Pt(111) surface with a 1/4 ML (2×2) oxygen overlayer in fcc hollow sites, surface Pt atom (bonded to 9 Pt, and to Ru of the adsorbate; 0.8 Å below the adsorbate-free surface's top heavy atom) beside the adsorbed product of the step RuCp2 → C10H9Ru* + H* (RuCp2 dissociates at a C-H bond of a ring), coverage 0.94 per nm² by PBEsol ΔSCF on r²SCAN+rVV10 geometries (remark: its lab check passed, but had no case like this; the program warned about the relaxation's electronic state; the product may have lower forms) => core-level Pt 4f7/2 binding energy (from the Fermi level, calibrated to one measured line) 70.82 eV, core-level Pt 4f7/2 binding-energy shift (relative to the substrate's own line) -0.25 eV